First-principles data

| crystal | system | theory | result |
|---|---|---|---|
| an isolated pair of neutral Li and I atoms | lowest electronic state found | scalar-relativistic r2SCAN | ε_HOMO(R = 0.8 Å) -5.25 eV; ε_HOMO(R = 0.9 Å) -5.08 eV; ε_HOMO(R = 1 Å) -4.96 eV; ε_HOMO(R = 1.1 Å) -4.89 eV; ε_HOMO(R = 1.2 Å) -4.94 eV; ε_HOMO(R = 1.3 Å) -5.14 eV |
| C–Ir pair (neutral atoms, isolated) | most stable electronic state found | scalar-relativistic r2SCAN | ε_HOMO(R = 0.2 Å) -4.43 eV; ε_HOMO(R = 0.25 Å) -4.39 eV; ε_HOMO(R = 0.3 Å) -4.13 eV; ε_HOMO(R = 0.35 Å) -3.78 eV; ε_HOMO(R = 0.4 Å) -3.57 eV; ε_HOMO(R = 0.45 Å) -3.46 eV |
| an isolated pair of neutral Ne and Pt atoms | lowest electronic state found | scalar-relativistic r2SCAN | ε_HOMO(R = 1.2 Å) -4.55 eV; ε_HOMO(R = 1.3 Å) -5.09 eV; ε_HOMO(R = 1.4 Å) -5.46 eV; ε_HOMO(R = 1.5 Å) -5.43 eV; ε_HOMO(R = 1.6 Å) -5.24 eV; ε_HOMO(R = 1.8 Å) -4.90 eV |
| F–W pair (neutral atoms, isolated) | most stable electronic state found | scalar-relativistic r2SCAN | ε_HOMO(R = 0.2 Å) -3.87 eV; ε_HOMO(R = 0.25 Å) -3.97 eV; ε_HOMO(R = 0.3 Å) -3.62 eV; ε_HOMO(R = 0.35 Å) -3.04 eV; ε_HOMO(R = 0.4 Å) -2.86 eV; ε_HOMO(R = 0.45 Å) -3.03 eV |
| Cr–Kr pair (neutral atoms, isolated) | most stable electronic state found | scalar-relativistic r2SCAN | ε_HOMO(R = 1.2 Å) -4.71 eV; ε_HOMO(R = 1.3 Å) -4.36 eV; ε_HOMO(R = 1.4 Å) -3.99 eV; ε_HOMO(R = 1.5 Å) -3.69 eV; ε_HOMO(R = 1.6 Å) -3.49 eV; ε_HOMO(R = 1.8 Å) -2.84 eV |
| S–K pair (neutral atoms, isolated) | most stable electronic state found | scalar-relativistic r2SCAN | ε_HOMO(R = 0.15 Å) -5.00 eV; ε_HOMO(R = 0.2 Å) -4.51 eV; ε_HOMO(R = 0.25 Å) -3.89 eV; ε_HOMO(R = 0.3 Å) -3.26 eV; ε_HOMO(R = 0.35 Å) -2.24 eV; ε_HOMO(R = 0.4 Å) -1.44 eV |
| an isolated pair of neutral Zr and Hg atoms | lowest electronic state found | scalar-relativistic r2SCAN | ε_HOMO(R = 2.4 Å) -3.66 eV; ε_HOMO(R = 2.6 Å) -3.59 eV; ε_HOMO(R = 2.8 Å) -3.52 eV |
| an isolated pair of neutral He and Mo atoms | lowest electronic state found | scalar-relativistic r2SCAN | ε_HOMO(R = 0.7 Å) -4.11 eV; ε_HOMO(R = 0.8 Å) -4.13 eV; ε_HOMO(R = 0.9 Å) -3.52 eV; ε_HOMO(R = 1 Å) -3.32 eV; ε_HOMO(R = 1.1 Å) -3.13 eV; ε_HOMO(R = 1.2 Å) -2.96 eV |
| Mo–Tl pair (neutral atoms, isolated) | most stable electronic state found | scalar-relativistic r2SCAN | ε_HOMO(R = 1.5 Å) -4.46 eV; ε_HOMO(R = 1.6 Å) -4.27 eV; ε_HOMO(R = 1.8 Å) -4.00 eV; ε_HOMO(R = 2 Å) -3.95 eV; ε_HOMO(R = 2.2 Å) -3.66 eV; ε_HOMO(R = 2.4 Å) -3.43 eV |
| Ar–Ti pair (neutral atoms, isolated) | most stable electronic state found | scalar-relativistic r2SCAN | ε_HOMO(R = 3 Å) -2.70 eV |
| Fe–Zr pair (neutral atoms, isolated) | most stable electronic state found | scalar-relativistic r2SCAN | ε_HOMO(R = 0.6 Å) -3.17 eV; ε_HOMO(R = 0.7 Å) -3.65 eV; ε_HOMO(R = 0.8 Å) -3.80 eV; ε_HOMO(R = 0.9 Å) -3.77 eV; ε_HOMO(R = 1 Å) -3.72 eV; ε_HOMO(R = 1.1 Å) -3.67 eV |
| B–C pair (neutral atoms, isolated) | most stable electronic state found | scalar-relativistic r2SCAN | ε_HOMO(R = 0.25 Å) -3.00 eV; ε_HOMO(R = 0.3 Å) -3.52 eV; ε_HOMO(R = 0.35 Å) -4.06 eV; ε_HOMO(R = 0.4 Å) -4.59 eV; ε_HOMO(R = 0.45 Å) -5.09 eV; ε_HOMO(R = 0.5 Å) -5.54 eV |